Calculated properties

[r²SCAN] V4Cr5(100) (I4/mmm, no. 139), 8.6 Å film: work function = 3.9 eV
[r²SCAN] VCu2(100) (I4/mmm, no. 139), 8.8 Å film: density of states within about 0.2 eV of the Fermi level = 0.682 states/eV per atom, spin polarisation near the Fermi level = 0.69 %, largest spin moment on one atom = 2.437 μB
[r2SCAN+rVV10] RuTlOCl4 (C2/m, no. 12): density of states within about 0.2 eV of the Fermi level = 0.353 states/eV per atom
[r²SCAN] Sr3MgY3S8 (R-3m, no. 166), N atom occupying a S lattice site (6-fold site), 1 in 16: lattice constant a = 7.906 Å, lattice constant c = 20.28 Å, mean distance from the doped site to its 6 nearest neighbours = 2.688 Å, change in volume per atom = -2.003 %